Calculated properties

Calculations on the reaction [C5H13O2Si]* + HfCl4 → Cl* + [C5H13O2Si]HfCl3* at a full inhibitor layer of trimethoxy(propyl)silane (bound by Si(nPr)(OMe)3 + H* → SiC5H13O2* + CH4O; 2.3 per nm²), less one molecule per cell, on hydroxylated m-ZrO2(-111) with 4.5 bridging OH/nm² (cell footprint 1.33 nm², gas pressure set to 10 Pa) with transition-state theory on optB88-vdW//r²SCAN+rVV10 (remark: not checked against measurements; with estimated vibrations) yield a log10 of the rate constant of the reaction from the adsorbed state in s⁻¹ (250 °C) of -18.1.